Computed values

At the r2SCAN+rVV10 level, tetragonal Tl2TeCl4 in P4/mmm shows an E_f of -0.94 eV/atom. According to r2SCAN+rVV10, monoclinic Sc(OH)2Br in P2_1/c has an E_f of -2.04 eV/atom. At the DFT (r2SCAN) level, tetragonal LuPt3B in P4mm shows a volume per atom of 15.5 Å^3/atom. At the r2SCAN+rVV10 level, Ca2Sc2S5 in Cmcm shows a net spin moment of 0.00 μB/atom. At the r2SCAN+rVV10 level, Cs3Sc2Cl9 in P-3m1 shows a net spin moment of 0.00 μB/atom. According to DFT (r2SCAN), orthorhombic Lu2MnSi4 in Amm2 has an E_f of -0.49 eV/atom. At the DFT (r2SCAN) level, tetragonal Sc2Pt2Ge in P4/mbm shows a mass per unit volume of 10.11 g/cm3, a formation energy ΔEcp relative to the most competing phases of 174 meV per atom, a cohesive energy of 5.70 eV/atom and a density of states at the Fermi energy of 0.50 per eV per atom. At the DFT (r2SCAN) level, orthorhombic Re2Ni2Ir in Cmcm shows a net spin moment of 0.00 μB/atom.